Calculated properties

- CaZnSiO4·H2O in Cc: G0W0 with spin-orbit coupling computed energy band gap 6.83 eV
- hexagonal Ti3Nb2Ge3 in P6_3/mcm: r²SCAN ρ 6.78 g/cm^3, ΔE vs. competing phases 47 meV per atom, E_coh 5.46 eV/atom, N(E_F) 0.65 per eV per atom